NaK2IBr6 (P-1) was studied in r²SCAN+rVV10 shifted to the HSE06 gap, where its refractive index at 589 nm (at 51° from a) equals 1.74, its refractive index at 589 nm (at 40° from b) equals 2.59 and its refractive index at 589 nm (at 29° from c) equals 4.27.

Y3ONS2 (C2/m) was studied in r²SCAN shifted to the HSE06 gap, where its refractive index at 589 nm (at 36° from c) equals 2.38, its refractive index at 589 nm (at 46° from a) equals 2.39 and its refractive index at 589 nm (along b) equals 2.41.

Within r²SCAN+rVV10 shifted to the HSE06 gap, MgZn2Cl6 (Ibam) is found to have a refractive index at 589 nm (along a) of 1.70, a refractive index at 589 nm (along b) of 1.68 and a refractive index at 589 nm (along c) of 1.68.

Ru2SrO6 (P-31m) was studied in r²SCAN shifted to the HSE06 gap, where its refractive index at 589 nm (across c) equals 3.12 and its refractive index at 589 nm (along c) equals 2.41.

CuPbNaF6 (P312) was studied in r²SCAN shifted to the HSE06 gap, where its refractive index at 589 nm (across c) equals 2.14 and its refractive index at 589 nm (along c) equals 2.33.

Within r²SCAN+rVV10 shifted to the HSE06 gap, Cs2ReBrCl5 (I4mm) is found to have a refractive index at 589 nm (across c) of 1.90 and a refractive index at 589 nm (along c) of 1.94.

Within r²SCAN shifted to the HSE06 gap, TcNa5O4F2 (Amm2) is found to have a refractive index at 589 nm (along a) of 1.66, a refractive index at 589 nm (along b) of 1.69 and a refractive index at 589 nm (along c) of 1.74.

Ta2O11Se2 (R-3m) was studied in r²SCAN+rVV10 shifted to the HSE06 gap, where its refractive index at 589 nm (across c) equals 1.97 and its refractive index at 589 nm (along c) equals 1.94.

Within r²SCAN shifted to the HSE06 gap, V2FeS4 (P1) is found to have a refractive index at 589 nm (at 32° from b) of 3.34, a refractive index at 589 nm (at 18° from c) of 3.41 and a refractive index at 589 nm (at 59° from b) of 4.01.

Within r²SCAN shifted to the HSE06 gap, KSc2F7 (Cmmm) is found to have a refractive index at 589 nm (along a) of 1.50, a refractive index at 589 nm (along b) of 1.49 and a refractive index at 589 nm (along c) of 1.48.

AgCaF6 (C2/m) was studied in r²SCAN shifted to the HSE06 gap, where its refractive index at 589 nm (at 14° from a) equals 2.06, its refractive index at 589 nm (along b) equals 2.64 and its refractive index at 589 nm (at 35° from c) equals 3.79.

Sn4Au4ZrHf2 (I-42m) was studied in r²SCAN shifted to the HSE06 gap, where its refractive index at 589 nm (across c) equals 5.39 and its refractive index at 589 nm (along c) equals 5.77.

Within r²SCAN+U+rVV10 shifted to the HSE06 gap, CrTl2RbCl6 (P21/c) is found to have a refractive index at 589 nm (at 8° from c) of 1.95, a refractive index at 589 nm (nearly perpendicular to the bc plane) of 1.96 and a refractive index at 589 nm (along b) of 1.98.

Within r²SCAN+rVV10 shifted to the HSE06 gap, CuAcPbS3 (P21/m) is found to have a refractive index at 589 nm (nearly perpendicular to the ab plane) of 2.80, a refractive index at 589 nm (along b) of 2.85 and a refractive index at 589 nm (at 4° from a) of 2.87.

ordered Hf0.5Ti0.5F3 (R-3m) was studied in r²SCAN+U shifted to the HSE06 gap, where its refractive index at 589 nm (across c) equals 1.56 and its refractive index at 589 nm (along c) equals 1.55.

KEuMo2O8 (P-1) was studied in r²SCAN shifted to the HSE06 gap, where its refractive index at 589 nm (at 45° from c) equals 1.99, its refractive index at 589 nm (at 37° from b) equals 2.02 and its refractive index at 589 nm (at 29° from a) equals 2.02.

K3U2ZrO9 (P3m1) was studied in r²SCAN+U shifted to the HSE06 gap, where its refractive index at 589 nm (across c) equals 2.07 and its refractive index at 589 nm (along c) equals 2.08.

Within r²SCAN shifted to the HSE06 gap, rhombohedral praseodymium orthoaluminate is found to have a refractive index at 589 nm (across c) of 2.04 and a refractive index at 589 nm (along c) of 2.02.

Within r²SCAN+rVV10 shifted to the HSE06 gap, TlScSnCl6 (P312) is found to have a refractive index at 589 nm (across c) of 2.04 and a refractive index at 589 nm (along c) of 1.94.

Within r²SCAN+rVV10 shifted to the HSE06 gap, PuBaTl2Br8 (P2/m) is found to have a refractive index at 589 nm (at 25° from c) of 1.92, a refractive index at 589 nm (at 12° from a) of 2.01 and a refractive index at 589 nm (along b) of 2.20.

LiAsSeS (Pm) was studied in r²SCAN shifted to the HSE06 gap, where its refractive index at 589 nm (along b) equals 3.67, its refractive index at 589 nm (at 38° from c) equals 3.13 and its refractive index at 589 nm (at 42° from a) equals 3.88.

NaTlCl3 (R3) was studied in r²SCAN+rVV10 shifted to the HSE06 gap, where its refractive index at 589 nm (across c) equals 1.96 and its refractive index at 589 nm (along c) equals 1.97.

CuLa2KS4 (Cmcm) was studied in r²SCAN+rVV10 shifted to the HSE06 gap, where its refractive index at 589 nm (along a) equals 2.50, its refractive index at 589 nm (along b) equals 2.45 and its refractive index at 589 nm (along c) equals 2.61.

AlInSe3 (C2/m) was studied in r²SCAN+rVV10 shifted to the HSE06 gap, where its refractive index at 589 nm (along a) equals 2.93, its refractive index at 589 nm (along b) equals 3.10 and its refractive index at 589 nm (perpendicular to the ab plane) equals 3.53.

Within r²SCAN+U shifted to the HSE06 gap, Fe5O2F8 (P21) is found to have a refractive index at 589 nm (along b) of 1.82, a refractive index at 589 nm (at 20° from a) of 1.82 and a refractive index at 589 nm (at 37° from c) of 1.89.

RuLa7Cl12 (R-3) was studied in r²SCAN+rVV10 shifted to the HSE06 gap, where its refractive index at 589 nm (across c) equals 1.82 and its refractive index at 589 nm (along c) equals 1.71.

Within r²SCAN+rVV10 shifted to the HSE06 gap, Rb3SmY2S6 (C2/m) is found to have a refractive index at 589 nm (perpendicular to the ab plane) of 2.17, a refractive index at 589 nm (along a) of 2.27 and a refractive index at 589 nm (along b) of 2.28.

Within r²SCAN+U shifted to the HSE06 gap, VRb2Cs3F9 (P-1) is found to have a refractive index at 589 nm (at 37° from b) of 1.49, a refractive index at 589 nm (at 7° from a) of 1.50 and a refractive index at 589 nm (at 23° from c) of 1.51.

Within r²SCAN+rVV10 shifted to the HSE06 gap, C13H6F5NO2 (P-1) is found to have a refractive index at 589 nm (at 49° from c) of 1.46, a refractive index at 589 nm (at 33° from a) of 1.98 and a refractive index at 589 nm (at 41° from b) of 2.19.

Within r²SCAN+U shifted to the HSE06 gap, MgNiCrO9P2 (Pnma) is found to have a refractive index at 589 nm (along a) of 1.89, a refractive index at 589 nm (along b) of 1.80 and a refractive index at 589 nm (along c) of 2.06.

Within r²SCAN+rVV10 shifted to the HSE06 gap, InLa2NaSe4 (P2/m) is found to have a refractive index at 589 nm (at 42° from a) of 3.00, a refractive index at 589 nm (along b) of 3.02 and a refractive index at 589 nm (at 23° from c) of 3.02.

PaYGe2O8 (I-4m2) was studied in r²SCAN shifted to the HSE06 gap + spin-orbit coupling, where its refractive index at 589 nm (across c) equals 1.93 and its refractive index at 589 nm (along c) equals 2.01.